* amorphous In-Zn oxide (In:Zn = 1:2), Zn atom (neighbours O at 1.98, 2.01 and 2.02 Å; H at 1.63 Å; nearest metal Zn at 2.68 Å; 1.63 Å from the defect) at an O vacancy holding one H (charge +1; as H on metal; the missing O was bonded to 3 Zn; nearest metals Zn at 1.7 Å, Zn at 1.8 Å, Zn at 2.7 Å, Zn at 2.9 Å and Zn at 3.2 Å): r2SCAN ΔSCF (remark: not checked against measurements; a learned potential made the glass; without the cell's charged background, about 0.2 eV higher per unit of positive charge) Zn 2p XPS binding energy shift vs. the mean over Zn atoms in the defect-free film 0.71 eV
* amorphous In-Zn oxide (In:Zn = 1:1), Zn atom (neighbours O at 1.89, 1.93, 1.99 and 2.07 Å; nearest metal Zn at 2.82 Å; 2.58 Å from the defect) at interstitial H (charge +1; as a hydroxyl; nearest metals Zn at 2.3 Å, Zn at 2.3 Å, Zn at 2.6 Å, Zn at 2.9 Å and In at 3.0 Å): LAK ΔSCF on r2SCAN geometries (remark: not checked against measurements; a learned potential made the glass; without the cell's charged background, about 0.2 eV higher per unit of positive charge) Zn 2p XPS binding energy shift vs. the mean over Zn atoms in the defect-free film 0.21 eV
* amorphous In-Zn mixed oxide with a molar In-to-Zn ratio of 1:5, Zn atom (neighbours O at 1.94, 2.00 and 2.02 Å; H at 1.61 Å; nearest metal In at 2.85 Å; 1.61 Å from the defect) at an O vacancy with one H 4.0 Å away (charge -1; as H on metal; the missing O was bonded to 4 Zn; the metals nearest to the vacant site are In at 1.9 Å, Zn at 2.0 Å, Zn at 2.0 Å, Zn at 2.0 Å and In at 3.2 Å): LAK ΔSCF on r2SCAN geometries (remark: not checked against measurements; a learned potential made the glass; it may ionize in a larger cell; metals trap two of the electrons, and in HSE06 such forms are almost never as stable as charge +1; without the cell's charged background, about 0.2 eV higher per unit of positive charge) Zn 2p XPS binding energy shift vs. the mean over Zn atoms in the defect-free film -0.11 eV
* a-SiO2-coated a-InGaZnO4 (model structure 2), Zn atom (bonded to 3 O at 1.94 to 2.01 Å and 1 N at 2.01 Å; bonded to the added N; 2.3 Å into the amorphous InGaZnO4 from the interface) at N on O's site with added H (charge +6; 0.2 Å into the amorphous InGaZnO4 from the interface) in a stack: r2SCAN ΔSCF on HSE06 geometries (remark: atoms' shifts narrowly missed their lab check; one small model of the interface; includes a wider rearrangement of the stack; an unsure alignment) Zn 2p XPS peak shift toward higher binding energy from the average position inside the amorphous InGaZnO4 before the defect is introduced 1.78 eV
* a-InGaZnO (In:Ga:Zn = 2:1:1), Zn atom (neighbours O at 1.90, 1.92, 2.04 and 2.20 Å; nearest metal Zn at 2.90 Å; 3.39 Å from the defect) at an O vacancy (charge +2; the missing O was bonded to 1 In, 2 Ga and 1 Zn; nearest metals Ga at 2.1 Å, Ga at 2.3 Å, In at 2.7 Å, Ga at 3.0 Å and Zn at 3.0 Å): HSE06 ΔSCF on r2SCAN geometries (remark: not checked against measurements; a learned potential made the glass; includes a lasting rearrangement of the glass; without the cell's charged background, about 0.2 eV higher per unit of positive charge) Zn 2p XPS binding energy shift vs. the mean over Zn atoms in the defect-free film 0.41 eV
* a-InGaZnO4 (cooling rate 3 K/ps), Zn atom (neighbours O at 1.94, 1.99, 2.00 and 2.02 Å; nearest metal Zn at 3.04 Å; 2.17 Å from the defect) at an O vacancy (charge +2; the missing O was bonded to 2 Ga and 2 Zn; nearest metals Ga at 2.1 Å, Zn at 2.2 Å, Zn at 2.3 Å, Ga at 2.4 Å and In at 3.4 Å): HSE06 ΔSCF on r2SCAN geometries (remark: not checked against measurements; a learned potential made the glass; without the cell's charged background, about 0.2 eV higher per unit of positive charge) Zn 2p XPS binding energy shift vs. the mean over Zn atoms in the defect-free film 0.24 eV
* amorphous Ga-Zn mixed oxide with a molar Ga-to-Zn ratio of 2:1, Zn atom (neighbours O at 1.92, 1.95, 1.95 and 1.96 Å; nearest metal Zn at 2.78 Å), defect-free, quenched sample 7: HSE06 ΔSCF on r2SCAN geometries (remark: not checked against measurements; a learned potential made the glass) Zn 2p XPS binding energy shift vs. the mean over Zn atoms in the defect-free film 0.08 eV
* amorphous In-Ga-Zn oxide (In:Ga:Zn = 2:3:1), Zn atom (neighbours O at 1.85, 1.92, 1.99 and 2.11 Å; nearest metal Zn at 2.72 Å), defect-free, quenched sample 6: r2SCAN ΔSCF (remark: not checked against measurements; a learned potential made the glass) Zn 2p XPS binding energy shift vs. the mean over Zn atoms in the defect-free film -0.04 eV
* wurtzite gallium mononitride, N-site S next to Ga-site Zn, charge 0, atom: Zn with 3 N at 1.97 Å and 1 S at 2.27 Å, part of the defect: PBEsol ΔSCF on r2SCAN geometries (remark: such values missed their lab check, which had only other elements) ΔEB(Zn 2p) relative to Zn_Ga (q = -1) 0.81 eV
* amorphous In-Zn oxide (In:Zn = 2:1), Zn atom (with a share of the trapped electrons; neighbours O at 1.94, 1.94 and 2.29 Å; nearest metal In at 2.72 Å; 2.82 Å from the defect) at an O vacancy holding one H (charge -1; as H on metal; the missing O was bonded to 4 In; nearest metals In at 1.7 Å, In at 2.4 Å, In at 2.5 Å, In at 2.5 Å and Zn at 2.8 Å): LAK ΔSCF on r2SCAN geometries (remark: not checked against measurements; a learned potential made the glass; it may ionize in a larger cell; metals trap two of the electrons, and in HSE06 such forms are almost never as stable as charge +1; includes a lasting rearrangement of the glass; without the cell's charged background, about 0.2 eV higher per unit of positive charge) Zn 2p XPS binding energy shift vs. the mean over Zn atoms in the defect-free film 0.26 eV
* a-InGaZnO (In:Ga:Zn = 1:2:1), Zn atom (with a share of the trapped electrons; neighbours O at 1.93, 2.00 and 2.05 Å; nearest metal Zn at 2.53 Å; 3.89 Å from the defect) at interstitial H (charge -1; as a hydroxyl; nearest metals Ga at 2.5 Å, In at 2.7 Å, In at 3.0 Å, Ga at 3.1 Å and Zn at 3.1 Å): r2SCAN ΔSCF (remark: not checked against measurements; a learned potential made the glass; it may ionize in a larger cell; metals trap two of the electrons, and in HSE06 such forms are almost never as stable as charge +1; without the cell's charged background, about 0.2 eV higher per unit of positive charge) Zn 2p XPS binding energy shift vs. the mean over Zn atoms in the defect-free film -0.59 eV
* amorphous Ga-Zn oxide (Ga:Zn = 1:2), Zn atom (with a share of the trapped electrons; neighbours O at 1.93, 1.98 and 1.99 Å; nearest metal Ga at 2.47 Å; 1.51 Å from the defect) at an O vacancy (charge 0; the missing O was bonded to 1 Ga and 2 Zn; nearest metals Ga at 1.5 Å, Zn at 1.5 Å, Zn at 2.1 Å, Ga at 3.2 Å and Zn at 3.4 Å): r2SCAN ΔSCF (remark: not checked against measurements; a learned potential made the glass) Zn 2p XPS binding energy shift vs. the mean over Zn atoms in the defect-free film 0.05 eV